Calculated properties

Ir growth on Ir(111) by thermal ALD, half-cycle A: IrH(PF<sub>3</sub>)<sub>4</sub>, half-cycle B: NH<sub>3</sub>, doses: 10 Pa for 2 s then 100 Pa for 10 s, with 5 s purges; a mean-field microkinetic model on r²SCAN+rVV10//rev-vdW-DF2 (worse than guessing on published processes) (remark: this model missed its lab check; unlimited, CVD-like growth from an endless supply of gas); net Ir atom uptake per ALD cycle at 300 °C 0.52 atoms/nm²
thermal ALD of IrSi on Si-terminated IrSi(011) (axes b < a < c) from Ir(acac)(CO)2, then SiH3Cl, doses: 10 Pa for 2 s then 100 Pa for 10 s, with 5 s purges, acac: acetylacetonate; a mean-field microkinetic model on optB88-vdW//rev-vdW-DF2 (worse than guessing on published processes) (remark: this model missed its lab check; growth from the precursor alone may be false; the precursor already loosens a ligand as it lands; the model has no sink for the precursor's carbon, so any that stays limits growth; some by-products' volatility is assumed; saturation is unsure, as dense layers rebuild the surface; unlimited, CVD-like growth from an endless supply of gas, off the film's composition, with solid SiO2 favoured; the amount may depend on the film's assumed reach); net Ir atom uptake per ALD cycle at 400 °C 31 atoms/nm²; net Si atom uptake per ALD cycle at 400 °C 52 atoms/nm²